DFT results

TaZn2 (Cmmm, no. 65) (uniaxial [001] strain of +0.8%) was studied in PBEsol, where its density of electronic states g(E) within roughly 0.2 eV on either side of the Fermi level equals 0.290 states/eV per atom, its ΔE vs. the undeformed cell equals 0.332 meV per atom and its axial stress under uniaxial loading (tensile positive) equals 0.981 GPa.
Al3LaNi (I4mm, no. 107) was studied in PBE, where its density of electronic states g(E) within roughly 0.2 eV on either side of the Fermi level equals 0.553 states/eV per atom, its isotropic shear modulus μ (Hill approximation) equals 46.94 GPa, its Young's modulus (Voigt–Reuss–Hill average) equals 119.0 GPa, its C11 equals 151.2 GPa, its C12 equals 36.55 GPa and its C13 equals 65.32 GPa.
Co2F5Rb (Imma, no. 74) was studied in PBE+U, where its ΔH_f equals -2.48 eV/atom.
AlCu (R-3m, no. 166) was studied in SCAN, where its density of electronic states g(E) within roughly 0.2 eV on either side of the Fermi level equals 0.331 states/eV per atom and its mean Fermi speed equals 8.963 10⁵ m/s.
FeMnNi6 (P4/mmm, no. 123) was studied in MEAM (force field), where its C44 equals 100.8 GPa, its VRH Poisson's ratio equals 0.305, its longitudinal acoustic velocity (polycrystalline average) equals 5.830 km s⁻¹, its polycrystalline transverse sound velocity equals 3.088 km s⁻¹ and its Debye temperature from elastic constants equals 458.3 K.
Bi2Ga3P (Imm2, no. 44) was studied in PET-MAD-S 1.6 (machine-learned potential), where its isotropic shear modulus μ (Hill approximation) equals 30.30 GPa and its Young's modulus (Voigt–Reuss–Hill average) equals 75.41 GPa.
Within PET-OMat-S (machine-learned potential), ordered MgPb2S2.5Se0.5 (P3m1, no. 156) (remark: without LO-TO splitting) is found to have a top zone-centre optical mode of 327 1/cm.
ordered Sn0.5Si0.5O2 (I4_1md, no. 109) (+2.4% (001) biaxial strain) was studied in PBEsol, where its electron band mass equals 0.27 m_0.
CsCl-type ruthenium monosilicide (under +1.2% shear between [001] and [110]) was studied in PET-OMat-S (machine-learned potential), where its lowest optical-branch frequency at the BZ center (negative for an imaginary mode) equals 215.3 1/cm.
AlHgO2 (R-3m, no. 166) (at the lattice parameters of AgAlO2) was studied in PBEsol, where its density of electronic states g(E) within roughly 0.2 eV on either side of the Fermi level equals 0.266 states/eV per atom and its mean Fermi speed equals 4.511 10⁵ m/s.
HfN2W (P-6m2, no. 187) (under biaxial strain of +2% in the (10-10) plane, other dimensions fixed) was studied in r2SCAN, where its theoretical E_gap equals 0.00 eV.
Mg3ZnSe4 (R-3m) (+2.25% shear strain between [0001] and [1-100]) was studied in PBEsol, where its ΔE vs. the undeformed cell equals 1.291 meV per atom and its shear stress σ_s equals 0.936 GPa.